{"formula": "C14 HfAl₂", "xc": "PBEsol", "atomic volume [Å^3/atom]": 17}
{"formula": "Ca₄MgPt₃", "sg": "I4/mcm", "xc": "r2SCAN", "atomic volume [Å^3/atom]": 22}
{"formula": "Ca₂CuNbO₆", "sg": "P2₁/c", "xc": "r2SCAN", "atomic volume [Å^3/atom]": 11}
{"formula": "YZrTaN₂", "sg": "P4/nmm", "xc": "r2SCAN", "atomic volume [Å^3/atom]": 14}